r²SCAN+rVV10 gives the reaction [C6H6N]* + TiI4 → I* + [C6H6N]TiI3* at a full inhibitor layer of aniline (bound by aniline → C6H6N* + ½ H2; 4.5 per nm²), less one molecule per cell, on TiN (100), bare (in-plane cell area 1.78 nm²) a reacting Ti-N distance at the transition state of 3.48 angstrom, a min of the two reacting I-Ti distances at the TS of 2.66 angstrom and a longer of the two reacting I-Ti distances at the TS of 3.47 angstrom.